TaVW$_{2}$ [Fm$\bar{3}$m, no. 225]; PET-MAD-S 1.6 (machine-learned potential) (remark: without LO-TO splitting); highest zone-center phonon 222 cm⁻¹
MoZn12 [Im-3]; PET-OMat-S (machine-learned potential) (remark: without LO-TO splitting); highest zone-center phonon 215 cm⁻¹
Au$_{2}$N$_{4}$TeSe [P$\bar{1}$, no. 2], ordering with P$\bar{1}$ symmetry, 67% of pairs unlike; rev-vdW-DF2 (remark: doubtful: the cell isn't fully relaxed); energy relative to the P1 order -2.856 meV/atom
Cd4ZnSe5 [R-3m]; SevenNet-l3i5 (machine-learned potential) (remark: without LO-TO splitting); highest zone-center phonon 161 cm⁻¹
MoCr$_{4}$Al [F$\bar{4}$3m, no. 216], uniaxially strained by +1.5% along [110]; HSE; theoretical band gap 0.0 eV
TiMoRuIr$_{5}$ [Pmm2, no. 25]; r²SCAN; volume 14 Å³ per atom
tetragonal SiS$_{2}$ [I$\bar{4}$2d, no. 122]; HSE06+BSE; binding energy of the lowest direct exciton 0.438 eV; energy of the lowest bright exciton 4.002 eV; refractive index at 589 nm with excitons 2.420
Pb$_{5}$CdSeTe$_{5}$ [P3m1, no. 156]; PET-OMAD-S (machine-learned potential); formation energy -0.4 eV per atom